[rev-vdW-DF2//r²SCAN+rVV10] clean Ru(0001) surface, reaction HfCp2Me2 → Hf(C5H5)Me2* + C5H5* (HfCp2Me2 = bis(cyclopentadienyl)dimethylhafnium) at a full inhibitor layer of 3-hexyne (bound by hexyne → C6H9* + ½ H2; 3.2 per nm²), 1.57 nm² periodic slab model (remark: not checked against measurements; from a constrained structure, not a true saddle): transition-state energy (relative to the separated reactants) = 3.64 eV, activation barrier (from the adsorbed state) = 4.22 eV